Computed values

## CdTe (F-43m), Ni migration by the interstitial mechanism, zinc-blende, charge 0
HSE results
remark: The lowest form's or the saddle's largest moves, in the smaller cell and then in HSE06, add up to over 0.8 Å, so HSE06's value is less sure
migration barrier in all three dimensions: 0.28 eV

## Si2N2O (Cmc21), In migration by the interstitial mechanism, orthorhombic, charge +1
r²SCAN results
migration energy (Em) parallel to [0 0 1]: 0.82 eV

## chalcopyrite copper gallium diselenide (I-42d, No. 122), diffusion of interstitial copper, ion charge: 1, path: the easiest
HSE06 on a learned potential's paths results
migration energy barrier: 0.12 eV

## zinc blende boron nitride, diffusion of interstitial manganese, +2 charge state, unpaired electrons: 1
RPA+ on HSE06's orbitals results
remark: If the spin changes on the way, to 3 unpaired electrons, the barrier in r2SCAN could be as low as 2.72 eV; If the spin changes on the way, to 3 unpaired electrons, the barrier in HSE06 could be as low as 2.59 eV; In earlier runs, with structures that HSE06 relaxed itself, its barrier was 2.96 eV, so r2SCAN's may not suit this or the later methods; this method missed its lab check
migration energy for three-dimensional diffusion: 2.82 eV

## bixbyite indium oxide, diffusion of interstitial phosphorus, +5 charge state
r²SCAN results
remark: r2SCAN's barrier changed by -0.57 eV from the smaller supercell to the larger, so it may not be converged in the cell's size; this method missed its lab check
migration energy for three-dimensional diffusion: 1.99 eV

## monoclinic hafnium oxide (P21/c, No. 14), diffusion of interstitial sulfur, +2 charge state
HSE results
Em in the (1 0 0) plane: 2.51 eV

## bixbyite scandium oxide (Ia-3, No. 206), diffusion of scandium-site hafnium via scandium vacancies, -2 charge state
r²SCAN results
migration barrier in all three dimensions: 3.19 eV
energy at the top of the highest solute-atom jump: 3.19 eV

## zinc blende gallium arsenide (F-43m, No. 216), diffusion of interstitial hydrogen, +1 charge state
r²SCAN results
migration barrier in all three dimensions: 0.67 eV

## LiTaO3 (R3c), Ar migration by the interstitial mechanism, rhombohedral, charge 0
r²SCAN results
migration barrier in all three dimensions: 2.43 eV

## CaPtSi3 (I4mm, No. 107), diffusion of interstitial silicon, path: the easiest
r2SCAN on a learned potential's paths results
migration energy barrier: 0.21 eV

## hocartite (Ag2FeSnS4), silver vacancy migration, ion charge: 1, path: the easiest
HSE06 on a learned potential's paths results
migration energy barrier: 0.51 eV

## zinc blende indium phosphide, diffusion of interstitial hydrogen, +1 charge state
r²SCAN results
migration energy for three-dimensional diffusion: 0.91 eV

## bcc tantalum (Im-3m, No. 229), diffusion of tantalum-site aluminum via tantalum vacancies
r²SCAN results
migration barrier in all three dimensions: 0.91 eV
energy at the top of the highest solute-atom jump: 0.90 eV
activation energy for diffusion: 3.61 eV
energy required to form a vacancy: 3.05 eV
binding energy between a solute atom and a vacancy (positive if favourable): 0.35 eV
measured: Ta (phase not stated): activation energy of diffusion = 306.2 kJ/mol (for Al, 1750 to 2050 K)

## β-silicon nitride, diffusion of interstitial helium, neutral
RPA+ on HSE06's orbitals results
remark: In this method r2SCAN's two structures are level within 0.03 eV, so they probably aren't its own minimum and saddle, and its own barrier may be higher; this method missed its lab check
energy barrier to migration along [0 0 1]: 0.00 eV

## corundum alumina (R-3c, No. 167), diffusion of aluminum-site magnesium via aluminum vacancies, -4 charge state
HSE results
remark: 1 of the search's elastic bands or relaxations gave no result, which could hide a lower path; The guest and the vacancy have formal charges of one sign, so they may repel, and be kept together only by the definition
Em in the (0 0 1) plane: 2.49 eV
energy at the top of the highest solute-atom jump: 2.39 eV

## SiC, P migration by the interstitial mechanism, 4H, charge +3
HSE results
remark: this method missed its lab check
Em in the (0 0 1) plane: 1.39 eV

## Ge, H migration by the interstitial mechanism, diamond-cubic, charge +1
RPA+ on r2SCAN's orbitals results
migration energy for three-dimensional diffusion: 0.59 eV

## α-quartz silica, diffusion of interstitial gold, -1 charge state
CCSD(T) embedded in RPA+ results
remark: this method missed its lab check
energy barrier to migration along [0 0 1]: 0.38 eV

## BaSr3Ti4O12 (P4/mmm), Ba migration by the vacancy mechanism, charge: 2, path: the easiest
HSE06 on a learned potential's paths results
migration energy barrier: 4.46 eV

## bulk 2H-molybdenum disulfide (P63/mmc, No. 194), diffusion of interstitial germanium, +2 charge state
r²SCAN results
remark: r2SCAN's barrier changed by -0.16 eV from the smaller supercell to the larger, so it may not be converged in the cell's size
Em in the (0 0 1) plane: 1.28 eV

## SrO, Sr migration by the vacancy mechanism, rock-salt, charge -2
RPA+ on r2SCAN's orbitals results
remark: not checked against measurements
Em (shortest jump, 3.65 Å): 1.94 eV

## zinc blende boron arsenide, diffusion of interstitial silicon, neutral
r²SCAN results
remark: this method missed its lab check
migration energy for three-dimensional diffusion: 1.89 eV

## ordered zinc blende In0.5Ga0.5As (P-4m2, No. 115), diffusion of interstitial bromine, +1 charge state
r²SCAN results
Em in the (0 0 1) plane: 1.22 eV
upper limit of the migration energy for three-dimensional diffusion: 1.33 eV

## Na2SeO3 (sodium selenite) (P21/c, No. 14), diffusion of interstitial sodium, ion charge: 1, path: the easiest
r2SCAN on a learned potential's paths results
migration energy barrier: 0.35 eV

## zinc blende aluminum arsenide (F-43m, No. 216), diffusion of interstitial zinc, +2 charge state
HSE results
migration barrier in all three dimensions: 0.61 eV

## ZnTe, Sb migration by the interstitial mechanism, zinc-blende, charge +1
RPA+ on r2SCAN's orbitals results
remark: this method missed its lab check
migration energy for three-dimensional diffusion: 0.73 eV

## pyrochlore yttrium dititanate, yttrium vacancy migration, ion charge: 3, path: the easiest
HSE06 on a learned potential's paths results
migration energy barrier: 2.14 eV

## wurtzite beryllium oxide (P63mc, No. 186), diffusion of interstitial chlorine, +1 charge state
r²SCAN results
Em in the (0 0 1) plane: 1.94 eV
upper limit of the migration energy for three-dimensional diffusion: 1.99 eV

## bulk 2H-tungsten disulfide, diffusion of interstitial chlorine, -1 charge state
RPA+ on r2SCAN's orbitals results
remark: r2SCAN's barrier changed by -0.32 eV from the smaller supercell to the larger, so it may not be converged in the cell's size; r2SCAN's gap at that k-point is only 0.49 eV in one structure, and the RPA is unsure at small gaps; this method missed its lab check
Em in the (0 0 1) plane: 1.49 eV

## zircon-type hafnium silicate (I41/amd, No. 141), diffusion of interstitial tantalum, +2 charge state, unpaired electrons: 1
HSE results
migration energy (Em) parallel to [0 0 1]: 0.34 eV

## RbS3 (P21/c, No. 14), rubidium vacancy migration, ion charge: 1, path: the easiest
r2SCAN+rVV10 on a learned potential's paths results
migration energy barrier: 0.43 eV

## Bi2O2Te (bismuth oxytelluride) (I4/mmm, No. 139), bismuth vacancy migration, ion charge: 3, path: the easiest
HSE06 on a learned potential's paths results
migration energy barrier: 2.30 eV